First-principles data

Formula, Space group, Case, Functional, Remark, Theoretical VBM–CBM gap [eV], experiment
Ta2O5, Pmm2, -1% uniaxial strain along [100], PBEsol, -, 1.80, unstrained Ta2O5 (phase not stated): band gap = 3.9 eV
HgZnS2, P3m1, "+3% uniaxial strain along [11-20], other dimensions held", HSE06@PBE, -, 1.37, -
H2HfTeO6, R-3, -, HSE06@PBE, -, 4.80, -
Sr2PdO3, Immm, -, GLLB-SC, -, 1.00, -
monoclinic hafnium(IV) oxide, P2_1/c, -, HSE03, -, 5.42, band gap = 5.8 eV (monoclinic)
SiSn, P6_3mc, at 2 GPa, GW (G0W0 from PBE), -, 0.69, -
SrScB4C4, P4/m, -3% uniaxial strain along [110], r²SCAN, -, 0.00, -
CoSnS3, R3c, no spin, LDA, -, 0.00, -
Tl3AsSe3 (thallium arsenic selenide), R3m, -, HSE06, -, 1.30, band gap = 1.3 eV
Sr2TiSnO6, I4/m, +1% biaxial strain in the (001) plane, GLLB-SC, -, 5.24, -
Ga5AlP6, Pm, -1.5% biaxial strain in the (001) plane, HSE06@PBE, -, 2.10, -
Hg2MgSeTe2, I-4m2, -, PBEsol, doubtful: the gap is so narrow that the bands may be crossed or inverted, 0.08, -
InAlN2, P3m1, -, PBE0, -, 2.32, "Al0.5In0.5N (alloy, wurtzite, P63mc): optical gap = 2.56 eV (film, sputtered on sapphire, degenerate n-type 10^20-10^21 cm-3, Burstein-Moss shifted)"
wurtzite zinc monoxide, P6_3mc, "+1% uniaxial strain along [11-20], other dimensions held", LDA, -, 0.71, unstrained ZnO (P63mc): band gap = 3.2 eV (bulk)
Li2HgSi2O6, R-3, -, rSCAN, -, 2.04, -
MoTaS3Se, P-6m2, on the lattice of MoReS3Se, SCAN, -, 0.00, -